| Compound | Space group | Method | Remark | Result | expt. |
|---|---|---|---|---|---|
| LiInO2 | I41/amd | HSE06 hybrid DFT | - | computed least direct gap 4.15 eV; density 5.84 g/cm³; energy above competing phases -35 meV/atom | - |
| TaPt2 | Immm, no. 71 | r2SCAN meta-GGA | - | magnetic moment 0.00 μB/atom | - |
| TiV4B4P3 | P3m1, no. 156 | r2SCAN+rVV10 | - | volume 10.5 Å³/atom | - |
| LaNi2 | Cmmm, no. 65 | r2SCAN meta-GGA | the magnetic order is undecided | largest atomic moment 0.25 μB; magnetisation 0.00 T; size of the spin polarisation at Fermi level 0.0 %; lead of parallel spins over the best other order -1.4 meV per magnetic atom | - |
| InGaTeO6 | P312, no. 149 | HSE06 hybrid DFT | - | computed band gap 3.36 eV | - |
| Sr2RuRh4B4 | Fmmm, no. 69 | r2SCAN with the coupling to phonons | - | Sommerfeld coefficient γ in r2SCAN 19.40 mJ/(mol K²) | - |
| CaCuZnP2 | P3m1, no. 156 | r2SCAN+rVV10 | - | width of the clear window above the lowest plasmon 0.34 eV; width of the hyperbolic range of photon energy 0.00 eV; chroma C* 20; lightness L* 53; redness a* -17; yellowness b* -9 | - |
| Zn12Sb2S15 | Cm, no. 8 | HSE06 hybrid DFT | - | computed band gap 2.28 eV | - |
| Na2HgCd | Fm-3m, no. 225 | r2SCAN meta-GGA | - | volume 25.2 Å³/atom | - |
| Cs2AgGeCl5 | C2/m, no. 12 | r2SCAN meta-GGA | - | magnetic moment 0.00 μB/atom | - |
| CsSb3Te2 | Cm, no. 8 | r2SCAN+rVV10 | - | magnetic moment 0.00 μB/atom | - |
| hexagonal YGaO3 | P63cm, no. 185 | r2SCAN, averaged at 300 K | - | mean hole mass 3.84 mₑ | - |
| LaAlO3 | I4/mcm | r2SCAN meta-GGA | - | density 6.52 g/cm³; energy above competing phases -70 meV/atom; cohesive energy 6.83 eV/atom | LaAlO3 (rhombohedral perovskite, R-3c): density 6.51 g/cm³ |
| BaTlPbH | P3m1, no. 156 | r2SCAN+rVV10 | - | volume 27.8 Å³/atom | - |
| Li2NiN | P6/mmm, no. 191 | r2SCAN meta-GGA | - | density 3.36 g/cm³; energy above competing phases 13 meV/atom; cohesive energy 3.53 eV/atom | - |
| K2NiF6 (dipotassium hexafluoronickelate) | Fm-3m, no. 225 | r2SCAN+U | - | volume 14.4 Å³/atom | - |